Computed values

Calculations on an O atom (bonded to 1 In and 2 Ga; 3.14 Å from the defect) at an O vacancy (charge +2; the missing O was bonded to 3 In and 1 Ga; nearest metals Ga at 2.1 Å, In at 2.3 Å, In at 2.4 Å, In at 2.5 Å and Zn at 3.1 Å) in amorphous InGaZnO₄ with LAK on r2SCAN geometries (remark: such values missed their lab check; a learned potential made the glass; includes a lasting rearrangement of the glass) yield a ¹⁷O C_Q of 4.69 MHz.